Ba$_{2}$IrPdO$_{6}$ (space group Fm-3m) was studied in r²SCAN (remark: not the ground state), where its density of states within about 0.2 eV of the Fermi level equals 0.084 states/eV per atom, its spin polarisation near the Fermi level equals 39.19 % and its largest spin moment on one atom equals 1.393 μB. 1T-NbTe$_{2}$ (space group P-3m1) (ε_[11-20] = +1.5%, uniaxial) was studied in HSE12, where its density of states within about 0.2 eV of the Fermi level equals 0.496 states/eV per atom and its mean Fermi velocity equals 5.783 10⁵ m/s.